First-principles data

When CuAu-I ordered InGaAs2 (space group P-4m2) (at 6 GPa) is calculated with PET-MAD-S 1.6 (machine-learned potential), the lowest optical phonon at the zone centre (negative if imaginary) is 55.53 cm⁻¹.
We ran PBEsol on A-type Y2O3 (space group P-3m1) (+4.5% shear strain between [11-20] and [0001]) and found that its lowest optical phonon at the zone centre (negative if imaginary) is 138.7 cm⁻¹ and its mean electronic relative permittivity is 4.505. In experiments on unstrained Y2O3 (Ia-3), the electronic permittivity is 3.7 (square of refractive index).
When Hf3ZrO8 (space group P1) is calculated with PBE, the lowest optical phonon at the zone centre (negative if imaginary) is 108.4 cm⁻¹.
We ran PET-OMat-S (machine-learned potential) on CaHgGeSe3 (space group #174) and found that its lowest optical phonon at the zone centre (negative if imaginary) is 31.17 cm⁻¹.
When Ca2OsH6 (space group #225) (+2% biaxial strain in the (110) plane) is calculated with PBEsol, the lowest optical phonon at the zone centre (negative if imaginary) is 156.7 cm⁻¹.
We ran vdW-DF-C09 on tetradymite-type Sb2SeTe2 (space group #166) and found that its lowest optical phonon at the zone centre (negative if imaginary) is 49.36 cm⁻¹.
When tetragonal lead(II) titanate (space group #99) is calculated with PBEsol, the lowest optical phonon at the zone centre (negative if imaginary) is 89.37 cm⁻¹.
When wurtzite AlAs (space group P63mc) (+0.75% uniaxial strain along [1-100]) is calculated with PBE, the lowest optical phonon at the zone centre (negative if imaginary) is 70.49 cm⁻¹.
We ran PBE+D3(BJ) on WSSe (space group R3m) (+0.75% biaxial strain in the (0001) plane) and found that its lowest optical phonon at the zone centre (negative if imaginary) is 200.5 cm⁻¹.
When ordered Sn0.5Ge0.5 (space group #186) is calculated with PBEsol, the lowest optical phonon at the zone centre (negative if imaginary) is 29.19 cm⁻¹.
When GeSi2N4 (space group #74) is calculated with r2SCAN, the lowest optical phonon at the zone centre (negative if imaginary) is 180.5 cm⁻¹.
When Se2MoO9 (space group #65) is calculated with PET-OMat-S (machine-learned potential), the lowest optical phonon at the zone centre (negative if imaginary) is -239.2 cm⁻¹.